Calculated properties

crystal; symmetry; case; method; remark; result
SrBi₂O₆; P3̄1m; Bi-site Ru, sublattice concentration 1/6; HSE06; doubtful: it includes the strain energy of another functional's geometry; ΔE_sub -0.7 eV
ZrCuAl; P-62m; (10-10) surface, 22.7 Å film; BEEF-vdW; doubtful: it includes the strain energy of another functional's geometry; surface energy σ 2.1 J/m²
V₂OF₄; C2/c; -; PBEsol; doubtful; electron effective mass 4.45 m_0
LaRhGa; P6̄2m; (101̄0) surface, film 6.1 angstroms in thickness; HSE06; -; theoretical electronic band gap 0.0 eV
Fe2Co2Al7; C2/m; Pt substituting for Fe, 1 in 6; PBEsol; -; "electronic density of states near the Fermi level (within about 0.4 eV) 0.566 states/eV per atom; spin polarisation near the Fermi level -11.49 %; total spin moment per cell 4.36 Bohr magnetons; largest atomic spin magnetic moment 1.093 Bohr magnetons"
Mg₃Zn₂In; P4/mmm; -; MS-B86bl; doubtful: it includes the strain energy of another functional's geometry; E_form -0.1 eV/atom
Zr2V3Pt; P63/mmc; (10-10) surface, 4.4 Å film; r2SCAN+SOC; -; electronic density of states near the Fermi level (within about 0.2 eV) 1.423 states/eV per atom
HfCu₄Zn; F4̄3m; Hf-site Ti, sublattice concentration 1/4; PBEsol; -; electronic density of states near the Fermi level (within about 0.4 eV) 0.360 states/eV per atom
LaScAgGa; F4̄3m; -; PBEsol; without LO-TO splitting; highest-frequency Γ mode without LO–TO splitting 156 1/cm
β-ytterbium borate; -; neutral Yb-site vacancy, 40-site supercell; PBEsol; "4f levels left out; 4f moments left out"; "total spin moment per cell 2.999 Bohr magnetons; largest atomic spin magnetic moment 0.273 Bohr magnetons"
YZr₄N₄; I4/m; -; PBEsol; -; E_form -1.7 eV/atom
Pd₃Te₄; C2/m; neutral Pd-site vacancy (8-fold site), Pd-rich environment, 28 atoms per supercell; PBEsol; -; defect formation energy 0.7 eV
Sc₂InHf₂N₅; C2/m; neutral N-site vacancy (next to 3 Hf and 3 In), 30-atom simulation cell, with respect to the elemental phases; HSE06; doubtful: it includes the strain energy of another functional's geometry; defect formation energy 2.2 eV
ordered Mg₀.₅Zn₀.₅Te; Pna2₁; (010) surface, film 13.3 angstroms in thickness; HSE06; -; electron affinity (EA) 3.0 eV
IrAl₃; Pnma; Al-site Si (site 1 of 2), sublattice concentration 1/24; r2SCAN; doubtful: it relaxed to a cell whose proportions differ from the given one's by over 8%; ΔE_sub 1.0 eV
Cu₂ZnSiS₃Se; Cm; -; PBEsol; -; electron effective mass 0.17 m_0
MgRh₂PtB; P4/mmm; neutral Rh on the Mg site, 30-site supercell; r2SCAN; -; "avg. 1NN radial relaxation around the defect (+ outward, − inward) -0.068 Å; largest host-atom relaxation distance 0.208 Å"
Mg₂Cd₂SeTe₃; Amm2; -; PBEsol; -; "hole conductivity effective mass (directional harmonic mean) 0.286 m_0; arithmetic mean of the Voigt and Reuss shear moduli 13.24 GPa; Hill-averaged Young's modulus 35.83 GPa; highest phonon frequency at q = 0 for the cell used in the calculation 274.4 1/cm; enthalpy of mixing ΔH_mix from the Amm2 end members Cd₄SeTe₃ and Mg₄SeTe₃ 2.843 meV per atom; ν (Hill average) 0.353"
Sc3Cu4Ge4; Immm; -; PBEsol; -; electronic density of states near the Fermi level (within about 0.4 eV) 0.264 states/eV per atom
Y₄Pd₃Cu; Pmm2; neutral Y-site vacancy (next to 1 Cu and 6 Pd), 32-site supercell; r2SCAN+D3(BJ); -; electronic density of states near the Fermi level (within about 0.4 eV) 0.646 states/eV per atom
Li₂RuSnO₆; Pnn2; (100) surface, film 4.9 angstroms in thickness; MACE-MPA-0 (machine-learned potential); -; surface energy σ 0.6 J/m²
RbAg₃Se₂; P3̄m1; Se-site As, sublattice concentration 1/12; HSE06; doubtful: a hybrid seldom loses a moment, so this one has probably kept a false state from its start; "theoretical largest energy gap near the Fermi level 2.181 eV; theoretical HOMO-LUMO gap 0.000 eV; total spin moment per cell 0.000 Bohr magnetons; largest atomic spin magnetic moment 0.000 Bohr magnetons"
Pd5AuIn2; I4/mmm; neutral Pd vacancy (next to 4 In and 8 Pd), 32-atom cell; HSE06; doubtful; electronic density of states near the Fermi level (within about 0.4 eV) 0.238 states/eV per atom
Sc2Ti6AsP3; Amm2; -; PBEsol; -; E_form -1.1 eV/atom